Computed values

Within rev-vdW-DF2, the band of the rock of CH3 bonded to Si (mixed with the antisymmetric Si-C stretch of CH3 bonded to Si; the 2nd highest in wavenumber of 3 such; 2 modes per cell) at the reacting site before the step O-SiMe3* + InMe3 → O-InMe2* + SiMe4 (earlier: SiMe3(NMe2) binds at O-H and loses NMe2 as HNMe2) on low-cristobalite SiO2(101) (single-silanol coverage: 4.9 nm⁻²) (1.6 nm² surface cell) (remark: not checked against measurements) is found to have an IR intensity per cell from the dynamic dipole normal to the surface of 0.2 km/mol.
The band of the bend of NH bonded to three Al (the lower in wavenumber of 2 such; one mode per cell) at the reacting site before the step N-H* + Hf(NEtMe)4 → N-Hf(NEtMe)3* + HNEtMe on AlN(10-10) with 1 ML NH2 atop surface Al and 1 ML H atop surface N (one per site) (0.9 nm² surface cell) was studied in r2SCAN+rVV10 (remark: not checked against measurements), where its IR intensity per cell from the dynamic dipole normal to the surface equals 0.7 km/mol.
Within rev-vdW-DF2, the band of the O-H stretch of OH bonded to two Hf (one mode per cell) at the reacting site before the step O-MoF5* + H2O → O-MoF4(OH)* + HF (earlier: MoF6 binds at O-H and loses F as HF) on hydroxyl-terminated monoclinic HfO2(-111) with 2.3 terminal and 2.3 bridged OH per nm² (1.3 nm² surface cell) (remark: not checked against measurements; other bonds also changed, which the equation doesn't show) is found to have an IR intensity per cell from the dynamic dipole normal to the surface of 35 km/mol.
The band of the antisymmetric C-H stretch of CH3 bonded to N (the higher in wavenumber of 2 such; 2 modes per cell) at the reacting site after the step N-Hf(NH2)(NMe2)2* + NH3 → N-Hf(NH2)2(NMe2)* + HNMe2 (earlier: Hf(NMe2)4 binds at N-H and loses NMe2 as HNMe2, then NH3 replaces the grafted group's NMe2 with NH2, releasing HNMe2) on β-Si3N4(0001) with surface densities of 6.0 nm⁻² for NH2 and 6.0 nm⁻² for NH (1.5 nm² surface cell) was studied in r2SCAN+rVV10 (remark: not checked against measurements; the product may have lower forms), where its IR intensity per cell from the dynamic dipole normal to the surface equals 8.2 km/mol.